{"compound": "WMoS4", "space_group": "Pnma", "method": "rev-vdW-DF2", "magnetization M [μB per atom]": 0.00}
{"compound": "MgMn8Al5S", "space_group": "I4/mmm", "method": "r2SCAN", "formation enthalpy [eV per atom]": -0.30}
{"compound": "SrNd2Al2O7", "space_group": "I4/mmm", "method": "HSE06", "remark": "without spin-orbit coupling", "min[E_CB2(k) − E_CB1(k)] for k near the CBM (HSE06, up to 5 eV) [eV]": 1.59}
{"compound": "Cs12Ag5BiAuTa5Te20Se4", "space_group": "F222", "method": "r2SCAN", "formation enthalpy [eV per atom]": -0.79}
{"compound": "PbAu8O3(SeO3)7", "space_group": "P1", "method": "optB86b-vdW", "density [g/cm3]": 7.39, "formation energy with respect to competing phases [meV per atom]": 98}
{"compound": "RbInO2", "space_group": "R-3m", "method": "r2SCAN", "density [g/cm3]": 6.22, "formation energy with respect to competing phases [meV per atom]": -53, "cohesive energy (E_coh) [eV per atom]": 3.94}
{"compound": "HfTi2N2", "space_group": "Immm", "method": "r2SCAN", "bulk modulus B [GPa]": 213}
{"compound": "B-type Gd2Si2O7", "method": "r2SCAN", "density [g/cm3]": 5.91, "formation energy with respect to competing phases [meV per atom]": -25, "cohesive energy (E_coh) [eV per atom]": 6.81, "experiment": "density = 5.99 g/cm³ (type B (triclinic), powder, X-ray density)"}